Crystal  Symmetry  System  Theory  Absorption onset (α = 1 μm⁻¹) [eV]
MgSiF6  R-3  gap: HSE06, wavelength: 157, thickness: 500  r2SCAN with independent particles and HSE06's gap, where absorption reaches 1 per μm  10.96